LaMnCo2 in R-3m, No. 166
functional: DFT-HSE06
remark: doubtful: it relaxed to a cell whose proportions differ from the given one's by over 8%
atomic volume: 21.3 Å3/atom

InB4As5 in Imm2, No. 44
functional: PET-MAD-S 1.6 (machine-learned potential)
atomic volume: 15.9 Å3/atom

Y2NBi in P4/nmm, No. 129, -2% equibiaxial strain in (110)
functional: DFT-r2SCAN
atomic volume: 22.6 Å3/atom

Ga2AlN3 in P3m1, No. 156, +2% [0001] uniaxial strain
functional: DFT-PBEsol
atomic volume: 11.2 Å3/atom

MgHg2Zn2Se5 in I-4m2, No. 119
functional: DFT (LDA)
atomic volume: 25.0 Å3/atom

SrGeAs2O8 in C2/m
functional: DFT-r2SCAN
atomic volume: 13.1 Å3/atom

CdGaSbS in R3m, No. 160
functional: DFT-PBEsol
atomic volume: 26.6 Å3/atom

KRbCaZn2Se4 in Cm, No. 8
functional: DFT-PBEsol
atomic volume: 26.6 Å3/atom

TiNiGe in Pnma, +2% uniaxial strain along [010]
functional: DFT-PBEsol
atomic volume: 13.6 Å3/atom

Ta2NbSi3C6 in P3m1, No. 156
functional: optB86b-vdW
atomic volume: 12.4 Å3/atom

In2Ga2SbAs3 in C2, No. 5
functional: DFT-r2SCAN
atomic volume: 27.0 Å3/atom

CdHg2ZnTe4 in P-4m2, No. 115
functional: Stillinger-Weber (force field)
atomic volume: 32.3 Å3/atom

MgAt2 in P42/nmc
functional: rVV10
atomic volume: 43.2 Å3/atom

Sr4Po3S in Pm-3m
functional: DFT-r2SCAN
atomic volume: 37.4 Å3/atom

Ti6P in P-31m
functional: MS0
atomic volume: 17.8 Å3/atom

Sr2AuBiO6 in C2/m, No. 12, -0.8% equibiaxial strain in (010)
functional: MACE-MPA-0+D3(BJ) (machine-learned potential)
atomic volume: 15.1 Å3/atom